Crystal  Space group  Method  Density of states within about 0.2 eV of the Fermi energy [states/eV per atom]  Average Fermi velocity [10⁵ m/s]
TaTiN2  Imm2, no. 44  DFT (PBE)  0.678  2.482
GeSiCSn  Pmm2, no. 25  DFT-LDA  0.270  8.236